First-principles data

Within PBEsol ΔSCF on r2SCAN+rVV10 geometries, a C atom (bonded to 3 C and Hf; one of 2 alike) of intact adsorbed Hf(MeCp)2Me(OMe) on amorphous Al₂O₃ surface with OH at an areal density of 7.2 nm⁻² (areal coverage of 0.45 per square nanometer) (remark: not checked against measurements; one small patch, and a learned potential made the glass; the surface is metastable, as it has a lower form; a bond of the surface opens) is found to have a core-level C 1s binding-energy shift (relative to C bonded to 3 C and Hf in gaseous Hf(MeCp)2Me(OMe)) of -0.46 eV. Within PBEsol ΔSCF on r2SCAN+rVV10 geometries, a C atom (bonded to 3 H and Al; C-Al 1.98 Å; one of 2 alike) of intact adsorbed AlMe3 on α-quartz SiO₂(10-10) with 7.6 vicinal silanols per nm² (areal coverage of 0.76 per square nanometer) (remark: not checked against measurements) is found to have a shift in C 1s binding energy from that of C bonded to 3 H and Al in gaseous trimethylaluminum (TMA) of -0.72 eV. A C atom (in C9H24HfN3; bonded to 3 H and N; C-N 1.46 Å) of the adsorbed product of the step Hf(NEtMe)4 → Hf(NEtMe)3* + NEtMe* on pristine monoclinic HfO₂(-111) (areal coverage of 0.76 per square nanometer) was studied in HSE06 ΔSCF on r2SCAN+rVV10 geometries (remark: not checked against measurements; the product may have lower forms), where its core-level shift of C 1s, referenced to C bonded to 3 H and N in isolated Hf(NEtMe)4, mean of 4 such atoms equals -0.35 eV.